Simulation summary

We ran DFT (PBEsol) on a (112̄0)-oriented surface of CuInO₃ [R3m] (6.8 Å thin film) and found that its IP is 5.85 eV.
When a (112̄0)-oriented surface of In₂P₂Sr [R3̄m] (4.1 Å thin film) is calculated with DFT (PBEsol), the IP is 3.83 eV.
When a 2D sheet of HfS₂ [R3̄m] (3 monolayers) is calculated with r2SCAN+D3(BJ), the IP is 6.68 eV.
When a 2D sheet of Mo₂SSe₂Te [Cm] (4 monolayers) is calculated with HISS (remark: doubtful), the IP is 5.18 eV.
We ran DFT (r2SCAN) on the (110) surface of TiGeO4 [C2/m] (3.5 Å film) and found that its IP is 8.07 eV.
We ran DFT (LDA) on a (010)-oriented surface of BaCu₂Sb₂Se₆ [P1̄] (20.4 Å thin film) and found that its IP is 5.26 eV.
We ran hybrid DFT (HSE06) on a (010)-oriented surface of Mg₃O₄Zn [Cm] (8.2 Å thin film) and found that its IP is 6.56 eV.
We ran DFT (LDA) on the (110) surface of chalcopyrite AgInSe2 [I-42d] (6.4 Å film) and found that its IP is 5.81 eV.
When the (11-20) surface of Cd2ZnSe3 [P3m1] (10.5 Å film) is calculated with DFT (r2SCAN), the IP is 5.95 eV.
We ran optPBE-vdW on a (110)-oriented surface of Ag₂GeHgS₂Se₂ [Fmm2] (14.4 Å thin film) and found that its IP is 6.08 eV.
We ran HISS on a (110)-oriented surface of AcBr₂I [Cmcm] (8.9 Å thin film) and found that its IP is 6.96 eV.
We ran HSEsol on the (100) surface of Cs2SnCl4Br2 [I4/mmm] (3.8 Å film) and found that its IP is 7.54 eV.
When a (100)-oriented surface of Ag₂Cl₃Na [I4/mmm] (7.8 Å thin film) is calculated with DFT (r2SCAN), the IP is 5.65 eV.
When a (100)-oriented surface of Hg₄S₅Zn [I4̄m2] (4.1 Å thin film) is calculated with DFT (PBEsol), the IP is 5.46 eV.
When the neutral V_Cl defect in a sheet of CaCl₂O₂Pb₂ (periodic cell with 35 atoms) is calculated with DFT (LDA) (remark: doubtful), the IP is 3.91 eV.
We ran hybrid DFT (HSE06) on a film, in (100) orientation, of FNbO₃Rb₂ (thickness of about 10 Å, with substitution of the outermost Rb by K) and found that its IP is 5.01 eV.